Simulation summary

1. ordered TiGe0.5Si1.5 (P4/nmm, no. 129): r2SCAN+D3(BJ)-ATM+SOC density of states within about 0.4 eV of the Fermi level 0.707 states/eV per atom
2. C2 V1 W1 (P31m, no. 157), in the unit cell of WTiC2: HSE density of states within about 0.4 eV of the Fermi level 0.261 states/eV per atom
3. Ga1 N1 V2 Zr1 (Cmcm, no. 63): LDA density of states within about 0.4 eV of the Fermi level 0.767 states/eV per atom
4. Nb1 Ru3 Ta2 (Cmmm, no. 65): GGA-PBEsol density of states within about 0.4 eV of the Fermi level 0.957 states/eV per atom, shear modulus (Hill average) 70.46 GPa, Young's modulus (Hill average) 193.2 GPa, highest zone-centre vibration of the computed cell 217.8 cm⁻¹, Poisson's ratio (Hill average) 0.371, longitudinal speed of sound in a polycrystal 5.059 km/s
5. ZrTiCoPd (P4mm): AM05 density of states within about 0.4 eV of the Fermi level 0.923 states/eV per atom
6. Bi1 Se2 (Ibam, no. 72): TPSS density of states within about 0.4 eV of the Fermi level 0.253 states/eV per atom
7. Cd1 In1 Ti10 (C2/m, no. 12), uniaxial strain ∥ [100]: -3%, transverse dimensions constant: HSE12 density of states within about 0.4 eV of the Fermi level 0.627 states/eV per atom
8. ordered LaAu2Zn0.5Cd1.5 (C222, no. 21): r²SCAN density of states within about 0.4 eV of the Fermi level 0.501 states/eV per atom, highest zone-centre vibration of the computed cell 162.6 cm⁻¹, energy of mixing from LaAu2Zn2 and LaAu2Cd2 in the I4/mmm structure 8.687 meV/atom
9. Cu1 Rh1 Sc1 Si2 (F222, no. 22): r2SCAN+SOC density of states within about 0.4 eV of the Fermi level 0.537 states/eV per atom
10. Ag1 Ni4 (Immm, no. 71): GAM density of states within about 0.4 eV of the Fermi level 1.513 states/eV per atom, spin polarisation near the Fermi level -77.86 %, largest spin moment on one atom 0.729 μB
11. Au1 Cu2 In1 Sn8 (I4/mmm, no. 139): HSE12s density of states within about 0.4 eV of the Fermi level 0.382 states/eV per atom
12. ordered Mg0.5Zn0.5Hf0.25Zr1.75 (I4mm, no. 107), +3% [001] uniaxial strain: r²SCAN density of states within about 0.4 eV of the Fermi level 0.826 states/eV per atom, energy relative to the unstrained cell 2.086 meV/atom, uniaxial stress, positive in tension 0.939 GPa